DFT results

The As(N)–Be(Ga) complex in wurtzite gallium nitride (P63mc, #186) (charge 0, spin 1/2, about Cs symmetry, nucleus: Ga with 3 N at 1.92 to 1.93 Å and 1 As at 2.30 Å, 2.3 Å from the atom with the most spin) was studied in PBEsol on HSE06 geometries (remark: the isotropic part lacks core polarization), where its isotropic hyperfine parameter a(⁶⁹Ga) equals -26.3 MHz and its Ga-69 dipolar hyperfine constant A_dip (A∥ = A_iso + 2A_dip) equals 4.45 MHz.